[r²SCAN+U] orthorhombic MgMo2O5 (space group Cmcm): ΔEf = -2.21 eV atom⁻¹
[r²SCAN] Pr2Tl (space group Pmmn): avg. on-site spring constant k of Pr = 60 N/m, avg. on-site spring constant k of Tl = 58 N/m